Computed values

Task: estimate the r2SCAN+rVV10 result for a single V adatom on the Ag(111) surface.
Answer: distance to the nearest Ag atom (at the easiest hop's saddle) 2.64 Å, height above the clean surface's outermost atom (at the easiest hop's saddle) 2.05 Å, Bader charge (at the easiest hop's saddle) 0.65 e and magnitude of its Hirshfeld spin moment (at the easiest hop's saddle) 3.60 μB